Simulation summary

DFT-PBEsol gives the (100) surface plane of SrPtGe$_{3}$ (I4mm) (4.5 Å film) an average nearest-neighbour interatomic distance of 2.647 Å, a geometric slab thickness excluding atomic radii of 3.041 Å and a closest atom–atom distance of 2.478 Å.

DFT-PBEsol gives the (100) surface of Mg2Hg (Pnma) (12.2 Å film) an average nearest-neighbour interatomic distance of 2.879 Å, a geometric slab thickness excluding atomic radii of 11.00 Å and a closest atom–atom distance of 2.803 Å.

DFT-PBE gives the (10$\bar{1}$0) surface plane of Li$_{3}$YBi$_{2}$ (P$\bar{3}$m1) (4.0 Å film) an average nearest-neighbour interatomic distance of 2.893 Å, a geometric slab thickness excluding atomic radii of 3.147 Å and a closest atom–atom distance of 2.802 Å.

PBE+D3(BJ) predicts that a two-dimensional (2D) nanosheet of berndtite (tin disulfide) (P$\bar{3}$m1) (1 layer) has an average nearest-neighbour interatomic distance of 2.583 Å, a distance between the outermost atomic planes of 2.969 Å and a lattice parameter along the a axis of 3.662 Å.

DFT-PBEsol gives the (100) surface plane of Nb$_{3}$CN$_{2}$ (C2/m) (14.1 Å film) an average nearest-neighbour interatomic distance of 2.129 Å, a geometric slab thickness excluding atomic radii of 12.60 Å and a closest atom–atom distance of 2.048 Å.

DFT-PBEsol gives the (11$\bar{2}$0) surface plane of MgHg$_{2}$S$_{2}$Se (P3m1) (8.4 Å film) an average nearest-neighbour interatomic distance of 2.473 Å, a geometric slab thickness excluding atomic radii of 7.166 Å and a closest atom–atom distance of 2.395 Å.

DFT-PBEsol gives the (100) surface of GeSiO4 (Pmn21) (8.4 Å film) an average nearest-neighbour interatomic distance of 1.762 Å, a geometric slab thickness excluding atomic radii of 7.569 Å and a closest atom–atom distance of 1.668 Å.

DFT-PBE predicts that the (100) surface of RuNiGe2 (P21) (9.5 Å film) has an average nearest-neighbour interatomic distance of 2.432 Å, a geometric slab thickness excluding atomic radii of 8.141 Å and a closest atom–atom distance of 2.379 Å.